At the r2SCAN level, H interstitial in 5:1:6 (In:Ga:Zn) amorphous In-Ga-Zn oxide (q = -1, H–In = 1.85 Å, H–Zn = 1.91 Å, nearest O at 2.56 Å from H) (remark: a learned potential made the glass; this method's wavenumbers just missed their lab check) shows a highest H vibrational frequency in the harmonic approximation of 1405 cm^-1 and a net Bader charge of H of -0.45 e. At the PBEsol level, polar orthorhombic HfO2 (space group 29) with cation-site Gd at 6.25% and compensating O vacancies on 1.56% of the O sublattice ((001)-oriented film at +2% biaxial strain, single Hf30Gd2O63 special quasirandom structure) (remark: not checked against measurements) shows a lattice parameter a of 5.352 Å, a b lattice parameter of 5.137 Å and a unit-cell edge c of 5.014 Å. According to binary-encounter-Bethe (BEB) theory on Hartree-Fock orbitals with an ωB97M-V threshold, gaseous SnCl3(NC4H8) (name: trichloro(pyrrolidino)tin) (remark: not checked against measurements) has a total ionization cross section at an incident electron energy of 10 eV of 0.164 Å², a total ionization cross section at an incident electron energy of 12 eV of 0.468 Å², a total ionization cross section at an incident electron energy of 15 eV of 2.40 Å², a total ionization cross section at an incident electron energy of 20 eV of 7.73 Å², a total ionization cross section at an incident electron energy of 30 eV of 15.5 Å² and a total ionization cross section at an incident electron energy of 50 eV of 22.0 Å². According to r²SCAN+rVV10, strontium-doped tetragonal ZrO2 (space group P42/nmc) with Sr on 3.12% of its cation sites and compensating vacancies on 1.56% of its O sites (cell and ions relaxed to zero stress, single Zr31SrO63 SQS cell) (remark: not checked against measurements) has a smallest of the three pseudocubic lattice parameters of 5.100 Å, an intermediate pseudocubic lattice parameter of 5.100 Å and a longest pseudocubic lattice parameter of 5.200 Å. At the r²SCAN+rVV10//rev-vdW-DF2 level, the reaction C2H6* → 2 CH3* on Ir(111) (remark: the same calculation in rev-vdW-DF2 missed its lab check; only an estimate, as no saddle converged) shows a forward barrier E_a,fwd, referenced to the adsorbed reactant of 1.64 eV and a saddle-point energy with respect to the gaseous reactant of 1.28 eV. At the r2SCAN level, oxygen vacancy in amorphous mixed In–Ga oxide, metal ratio In:Ga = 3:1 (remark: a learned potential made the glass; not checked against measurements) shows a std. dev. over sites of the lowest single-hop barrier for the vacancy to move, charge +2 of 0.22 eV. At the optB88-vdW//rev-vdW-DF2 level, the reaction CH3CH* → CH2CH* + H* on W(110) (remark: the same calculation in rev-vdW-DF2 missed its lab check) shows a forward barrier E_a,fwd, referenced to the adsorbed reactant of 0.21 eV. At the RPBE-D3//r²SCAN+rVV10 level, HBr on the fluorinated anatase TiO2(101) surface, terminal F 5.2 nm⁻², bridging F 5.2 nm⁻² (0.86 intact molecules per nm²) (remark: not checked against measurements) shows an adsorption energy (negative if bound) of -0.20 eV. According to r²SCAN on r²SCAN+rVV10 geometries, a C atom (in C2H6N; bonded to 3 H and N; 4.6 Å above the adsorbate-free surface's top heavy atom; one of 2 alike) of reacted Sn(NMe2)4 (split into C7H21N3Sn (with CH3 from the slab, with no bond to the surface) and C2H6N (on Si)) on CH3-terminated α-cristobalite SiO2(101) (4.9 Si-CH3/nm²) (0.61 nm⁻² coverage) (remark: other products may be lower) has a net Bader charge of the carbon atom in the ground state of 0.34 e, a Bader charge of C with the core hole (hole charge included) of -0.76 e, a core-hole-induced increase in the adsorbate's Bader electron count (overestimates CT) of 0.17 and a range (max − min) of C 1s shifts over like atoms in the initial-state approximation of 0.10 eV. At the r²SCAN+rVV10 level, an O atom (bonded to C, and to Cu of the surface) of intact adsorbed CF3COOH on clean Cu(111) surface (1.14 nm⁻² coverage) shows a bond length d(O-C) of 1.22 Å, an oxygen–copper bond distance to the surface of 2.12 Å and a perpendicular height above the outermost heavy atom of the adsorbate-free substrate of 2.2 Å. According to HSE06 on r²SCAN geometries, a Zn atom (bonded to 4 O; 3.24 Å from the defect) at interstitial H (charge -1; as H on metal; nearest metals Zn at 1.7 Å, Zn at 1.7 Å, Zn at 2.5 Å, Zn at 2.7 Å and Zn at 2.8 Å) in amorphous In-Zn-O with In:Zn = 1:3 (remark: such values missed their lab check; a learned potential made the glass; usually not the lowest form at this charge) has a ⁶⁷Zn NMR quadrupolar coupling parameter C_Q of 25.8 MHz. At the r²SCAN+rVV10 level, the band of the rock of CH3 bonded to Al (the 3rd highest in wavenumber of 3 such; one mode per cell) at the reacting site after the step Si-H* + AlMe3 → Si-AlMe2* + CH4 on (2×1)-reconstructed Si(100) surface with each dimer atom capped by a single H (1.2 nm² surface cell) (remark: not checked against measurements; this method's intensities are noisy on Si and Ge, and weak ones by twofold or more; the product may have lower forms) shows an integrated IR absorption intensity per cell, polarised along the surface normal of 0.1 km/mol.